Simulation summary

α-cristobalite SiO2(101) surface with 4.9 single silanol groups per nm², band of the antisymmetric C-H stretch of CH3 bonded to Ga (4 modes per cell) at the reacting site after the step O-SiMe3* + GaMe3 → O-GaMe2* + SiMe4 (earlier: SiMe3(NMe2) binds at O-H and loses NMe2 as HNMe2), cell covering 1.6 square nanometres
functional: rev-vdW-DF2
remark: such values missed their lab check in r2SCAN+rVV10; the product may have lower forms
intensity-weighted average harmonic wavenumber: 3035 1/cm

a-Si3N4 surface (4.3 NH2 nm⁻², 4.3 NH nm⁻²), band of the wag of NH2 bonded to Si (mixed with the rock of CH3 bonded to Si; the lower in wavenumber of 2 such; one mode per cell) at the reacting site after the step N-H* + SiMe3(NMe2) → N-SiMe3* + HNMe2, cell covering 1.2 square nanometres
functional: r2SCAN+rVV10
remark: such values missed their lab check in r2SCAN+rVV10; one small patch, and a learned potential made the glass; the product may have lower forms; less sure, as it couples to atoms that were held
harmonic wavenumber: 660 1/cm

clean Ir(111), band of the skeletal bend at CH bonded to two C and Ir (mixed with the bend of IrH bonded to 9 Ir; the 3rd highest in wavenumber of 3 such; 2 modes per cell) at the reacting site before the step C5H5* + H* → CpH (earlier: CpH dissociates at a bond to H), cell covering 1.0 square nanometres
functional: r2SCAN+rVV10
remark: such values missed their lab check in r2SCAN+rVV10
intensity-weighted average harmonic wavenumber: 415 1/cm
ω_harm (D in place of H): 400 1/cm

clean Ru(0001), band of the C-C stretch of CH3 bonded to C (mixed with the symmetric N-C stretch of CH bonded to two C and N; Ru-N stretch of N bonded to two C and Ru; the 4th highest in wavenumber of 4 such; one mode per cell) at the reacting site after the step SiH3(NiPr2) → SiH3* + NiPr2*, cell covering 1.0 square nanometres
functional: r2SCAN+rVV10
remark: such values missed their lab check in r2SCAN+rVV10; the product may have lower forms
harmonic wavenumber: 782 1/cm
ω_harm (D in place of H): 715 1/cm

AlN(10-10) slab with a single H adsorbed on every top-layer N and a single NH2 on every top-layer Al, band of the wag of NH2 bonded to Al (the lower in wavenumber of 2 such; one mode per cell) at the reacting site after the step N-H* + HfCl4 → N-HfCl3* + HCl, cell covering 0.9 square nanometres
functional: r2SCAN+rVV10
remark: noisy force constants; the product may have lower forms; less sure, as it couples to atoms that were held
harmonic wavenumber: 615 1/cm

cubic Y2O3 [Ia-3], Y-site vacancy paired with a N dopant on an O site, charge +1, C1 symmetry, local vibrational mode: the 2nd highest of 3 found about its light atoms, an asymmetric O-N-O stretch
functional: RPBE at r2SCAN's lattice
remark: its lab check passed, but had no case like this; the defect has a further local mode, which wasn't calculated
harmonic wavenumber: 814 1/cm

hexagonal BN, B-site vacancy paired with a C dopant on a B site, at the measured lattice, charge 0, Cs symmetry, local vibrational mode: the only one, mainly a stretch of N-C
functional: r²SCAN
remark: may lie within the host's longitudinal optical band
harmonic wavenumber: 1568 1/cm

ZB InP, P-on-In antisite paired with a Mg dopant on an In site, charge +1, Cs symmetry, local vibrational mode: the 2nd highest of 12 found about its light atoms
functional: PBEsol at r2SCAN's lattice
remark: further local modes may be missing
vibrational wavenumber in the harmonic approximation using a cell with 64 sites and a single k point: 374 1/cm

zincblende ZnSe, H in an interstitial position paired with a Li dopant on a Zn site, charge 0, C3v symmetry, local vibrational mode: the highest of 3, mainly a stretch of Se-H
functional: r²SCAN
remark: the cell may be too small
harmonic wavenumber: 2390 1/cm
vibrational wavenumber in the harmonic approximation using a cell with 64 sites and a single k point: 2365 1/cm
harmonic vibrational frequency of the deuterated defect (H → D): 1700 1/cm

wurtzite ZnO [P63mc], Al on Zn's site next to Sn on Zn's site, charge +1, Cs symmetry, local vibrational mode: the 2nd highest of 7
functional: HSE06 at r2SCAN's lattice
remark: its lab check passed, but had no case like this; the structure may be metastable in r2SCAN
harmonic wavenumber: 720 1/cm

H/Si(100)-(2×1) at 1 ML coverage (one H on each dimerized Si), band of the symmetric stretch of H bonded to Ru and Si (mixed with the antisymmetric stretch of H bonded to Ru and Si; one mode per cell) at the reacting site after the step Si-H* + Ru(EtCp)(dmpd) → Si-Ru(EtCp)* + Hdmpd (dmpd = 2,4-dimethylpentadienyl), cell covering 1.2 square nanometres
functional: rev-vdW-DF2
remark: the product may have lower forms
harmonic wavenumber: 1579 1/cm

O-covered Mo(110) (2×1, 0.5 ML, threefold hollows), gain peak (mostly the antisymmetric deformation of CH3 bonded to Si) in the infrared difference spectrum (after less before, reacting groups only, field normal to the surface, 20 cm-1 line width) of the step SiMe3(NMe2) → SiMe3* + NMe2*, cell covering 1.1 square nanometres
functional: r2SCAN+rVV10
remark: such values missed their lab check in r2SCAN+rVV10; the product may have lower forms
harmonic wavenumber: 1448 1/cm

wurtzite GaN [P63mc], N on Ga's site, charge +3, Cs symmetry, local vibrational mode: the highest of 6, mainly a stretch of N-N
functional: RPBE at r2SCAN's lattice
harmonic wavenumber: 1053 1/cm

4H-SiC, C-site vacancy paired with a Si-on-C antisite, 4H polytype, charge -1, C1 symmetry, local vibrational mode: the highest of 2, mainly a stretch of Si-Si, in a phonon gap
functional: HSE06 at r2SCAN's lattice
remark: its lab check passed, but had no case like this
harmonic wavenumber: 660 1/cm

2×1 Si0.25Ge0.75(001) with an adlayer of hydrogen everywhere but the reacting site, band of the symmetric B-H stretch of BH2 bonded to two Si (one mode per cell) at the reacting site after the step B2H6(g) → BH3* + BH3(g) (at the two atoms of one dimer (bare Si and bare Si)), cell covering 2.5 square nanometres
functional: r2SCAN+rVV10
remark: the product may have lower forms
harmonic wavenumber: 2510 1/cm
Morse-estimated fundamental ν01: 2406 1/cm
ω_harm (D in place of H): 1813 1/cm

diamond-cubic Ge [Fd-3m], Si at a substitutional site paired with P at a substitutional site, at the measured lattice, charge +1, C3v symmetry, local vibrational mode: the 3rd highest of 3, 2-fold degenerate
functional: HSE
vibrational wavenumber in the harmonic approximation using a cell with 64 sites and a single k point: 338 1/cm